Calculated properties

DFT-HSE06 predicts that zinc replacing copper in GdAuCu₄ (F4̄3m) (1 in 16) has a density of electronic states g(E) within roughly 0.4 eV on either side of the Fermi level of 0.350 states/eV per atom, a spin polarization P close to the Fermi level of -9.44 %, a total spin magnetic moment of the cell of 28.59 μ_B and a largest atomic spin magnetic moment of 7.086 μ_B.
rVV10 predicts that a neutral missing sulfur atom (site 1 of 4) in W₃VS₄Se₄ (P3m1) (36-atom cell) has a density of electronic states g(E) within roughly 0.4 eV on either side of the Fermi level of 0.183 states/eV per atom, a spin polarization P close to the Fermi level of -27.20 %, a total spin magnetic moment of the cell of 2.626 μ_B and a largest atomic spin magnetic moment of 0.803 μ_B.
DFT (LDA) predicts that Nb10Ge7 (P-31m) has a density of electronic states g(E) within roughly 0.4 eV on either side of the Fermi level of 0.542 states/eV per atom.
MVS predicts that bismuth replacing germanium (site 1 of 2) in Fe2P-type Pd₂Ge (5.56% Bi) has a density of electronic states g(E) within roughly 0.4 eV on either side of the Fermi level of 0.218 states/eV per atom.